With rev-vdW-DF2, we obtain for MoTe<sub>4</sub>W (#187) ((0001) biaxial strain, ε = -2.4%) a mean in-plane stress, positive in tension of -3.997 GPa.
With GFN1-xTB (tight binding), we obtain for NbS<sub>3</sub>SeW (#12) ((100) biaxial strain, ε = +0.75%) a mean in-plane stress, positive in tension of 1.192 GPa.
Calculations on cubic antiperovskite Cu<sub>3</sub>NPd ((110) biaxial strain, ε = -1.5%) with WC (remark: doubtful) yield a mean in-plane stress, positive in tension of -4.181 GPa.
With r²SCAN, we obtain for Ca3WO6 (R-3) (+2% biaxial strain in the (0001) plane, other dimensions held) a mean in-plane stress, positive in tension of 5.157 GPa.